First-principles data

Q: What does r²SCAN on HSE06 geometries give for a substitutional carbon impurity at the nitrogen site complexed with a substitutional magnesium impurity at the aluminum site in wurtzite aluminium nitride (P63mc, no. 186) (charge +1, spin 1/2, about C1 symmetry, nucleus: Al with 4 N at 1.87 to 1.96 Å, 2.91 Å from the atom with the most spin) (remark: this charge is never the stable one)?
A: The ²⁷Al nuclear quadrupole coupling constant (NQCC) is 8.17 MHz and the net unpaired spin inside the atomic Voronoi polyhedron is 0.017 electrons.